First-principles data

Calculations on a surface Ga atom (bonded to 4 O, and to O of the adsorbate; 2.3 Å below the adsorbate-free surface's top heavy atom) beside the adsorbed product of the step O-SnMe(NMe2)2* + H2O → O-SnMe(NMe2)(OH)* + HNMe2 (earlier: SnMe(NMe2)3 binds at O-H and loses NMe2 as HNMe2) on amorphous InGaZnO₄ bearing 6.9 OH groups per square nanometer (coverage 0.86 per nm²) with r2SCAN ΔSCF on r2SCAN+rVV10 geometries (remark: its lab check passed, but had no case like this; one small patch, and a learned potential made the glass; the surface is metastable, as it has a lower form; its calibration, in a metal, may not carry over; the product may have lower forms) yield a core-level Ga 2p3/2 binding energy (from the vacuum level of the adsorbate-free surface, calibrated to one measured line) of 1122.23 eV.
With r2SCAN ΔSCF on r2SCAN+rVV10 geometries, we obtain for a surface Ga atom (bonded to 2 As, and to 2 O of the adsorbate; 0.3 Å below the adsorbate-free surface's top heavy atom) beside intact adsorbed RuO4 on bare GaAs (110) substrate (coverage 0.74 per nm²) (remark: its lab check passed, but had no case like this; partly dissociated, with a bond stretched by over 18%; its calibration, in a metal, may not carry over; a bond of the surface opens) a core-level Ga 2p3/2 binding energy (from the vacuum level of the adsorbate-free surface, calibrated to one measured line) of 1121.79 eV.